DFT results

the transition state in the aqueous cleavage of the Ti-O bond of Ti(OH)2F-OTi(OH)3 (a cluster model of TiO2) by OH⁻, 3 further explicit waters, etchant at 1 mol/L, hydrolysis; at this point: Ti-O breaks; ωB97M-V/SMD//B3LYP-D4; Ti–O(leaving group) Wiberg bond index 0.09